| Formula | Space group | System | Theory | Remark | Result |
|---|---|---|---|---|---|
| hexagonal La2O3 | P-3m1 | Zr on La's site next to a vacancy of O, charge -2, spin 3/2, on the O site with 4 La at a mean 2.39 Å, about C3v symmetry, nucleus: O with 1 Zr at 2.06 Å and 3 La at 2.41 to 2.61 Å, 2.61 Å from the atom with the most spin, mean of 3 alike | DFT-HSE06 | - | isotropic ¹⁷O hyperfine coupling a -1.68 MHz; axial ¹⁷O hyperfine coupling b (A∥ = a + 2b) 1.24 MHz; quadrupole coupling eQVzz/h of ¹⁷O -1.27 MHz; field-gradient asymmetry η 0.80; net spin on the atom (in its Voronoi cell) 0.113 electrons; net s spin on the atom (in its PAW sphere) 0.001 electrons |
| HfZrO4 | Pc | Ga on Hf's site next to interstitial H, polar orthorhombic phase, Hf and Zr in alternate (001) planes, charge +1, spin 1/2, about C1 symmetry, nucleus: O with 2 Hf at 2.10 to 2.18 Å, 1 Zr at 2.25 Å and 1 O at 2.27 Å, 2.27 Å from the atom with the most spin | DD-PBE0 on HSE06 geometries | a lower, rearranged state exists | isotropic ¹⁷O hyperfine coupling a -54.1 MHz; axial ¹⁷O hyperfine coupling b (A∥ = a + 2b) -62.3 MHz; quadrupole coupling eQVzz/h of ¹⁷O -5.28 MHz; net spin on the atom (in its Voronoi cell) 0.383 electrons |
| rock-salt MgO | - | Cd-for-Mg substitution (Cd_Mg), charge +1, spin 1/2, about D2h symmetry, nucleus: O with 5 Mg at 2.12 to 2.16 Å and 1 Cd at 2.14 Å, with the most spin, mean of 2 alike | PBEsol on HSE06 geometries | - | isotropic ¹⁷O hyperfine coupling a -16.9 MHz; axial ¹⁷O hyperfine coupling b (A∥ = a + 2b) -27.6 MHz; quadrupole coupling eQVzz/h of ¹⁷O -4.65 MHz; net spin on the atom (in its Voronoi cell) 0.174 electrons |
| β-Ga2O3 | - | F-for-O substitution next to a Zn-for-Ga substitution (F_O–Zn_Ga), charge +1, spin 1/2, on the Ga site with 4 O at a mean 1.84 Å and the O site with 3 Ga at a mean 1.91 Å, about C1 symmetry, nucleus: O with 3 Ga at 1.88 to 2.04 Å, 2.39 Å from the atom with the most spin | DFT-HSE06 | - | isotropic ¹⁷O hyperfine coupling a -56.2 MHz; axial ¹⁷O hyperfine coupling b (A∥ = a + 2b) -45.2 MHz; quadrupole coupling eQVzz/h of ¹⁷O 0.70 MHz; field-gradient asymmetry η 0.39; net spin on the atom (in its Voronoi cell) 0.270 electrons; net s spin on the atom (in its PAW sphere) 0.009 electrons |
| ferroelectric orthorhombic HfO2 | - | C-for-O substitution next to an O vacancy defect (C_O–Vac_O), charge +1, spin 1/2, on the O site with 4 Hf at a mean 2.18 Å and the O site with 4 Hf at a mean 2.18 Å, about C1 symmetry, nucleus: O with 3 Hf at 2.02 to 2.21 Å, 2.51 Å from the atom with the most spin | DD-PBE0 on HSE06 geometries | this charge is never the stable one; the electron may be partly the host's own | isotropic ¹⁷O hyperfine coupling a -40.5 MHz; axial ¹⁷O hyperfine coupling b (A∥ = a + 2b) -12.2 MHz; quadrupole coupling eQVzz/h of ¹⁷O 1.96 MHz; net spin on the atom (in its Voronoi cell) 0.078 electrons |
| alpha-Al2O3 | R-3c | C on Al's site next to Zr on Al's site, charge +1, spin 1/2, about C3 symmetry, nucleus: O with 4 Al at 1.84 to 2.00 Å, 3.86 Å from the atom with the most spin, mean of 3 alike | DD-PBE0 on HSE06 geometries | this charge is never the stable one | isotropic ¹⁷O hyperfine coupling a -5.93 MHz; axial ¹⁷O hyperfine coupling b (A∥ = a + 2b) -0.77 MHz; quadrupole coupling eQVzz/h of ¹⁷O 2.65 MHz; net spin on the atom (in its Voronoi cell) 0.004 electrons |
| rutile TiO2 | P42/mnm | Al on Ti's site next to interstitial H, charge +1, spin 1/2, about C1 symmetry, nucleus: O with 3 Ti at 1.90 to 2.12 Å, 2.73 Å from the atom with the most spin | r²SCAN on HSE06 geometries | in a test radical the isotropic part was over 25% off the all-electron value | isotropic ¹⁷O hyperfine coupling a -7.22 MHz; axial ¹⁷O hyperfine coupling b (A∥ = a + 2b) -6.24 MHz |
| zircon-type HfSiO4 | - | Zn-for-Hf substitution (Zn_Hf), charge -1, spin 1/2, about Cs symmetry, nucleus: O with 1 Si at 1.62 Å, 1 Hf at 2.16 Å and 1 Zn at 2.16 Å, 2.59 Å from the atom with the most spin | DFT-HSE06 | this charge is never the stable one | isotropic ¹⁷O hyperfine coupling a -11.1 MHz; axial ¹⁷O hyperfine coupling b (A∥ = a + 2b) -3.69 MHz; quadrupole coupling eQVzz/h of ¹⁷O 3.51 MHz; field-gradient asymmetry η 0.87; net spin on the atom (in its Voronoi cell) 0.019 electrons; net s spin on the atom (in its PAW sphere) 0.002 electrons |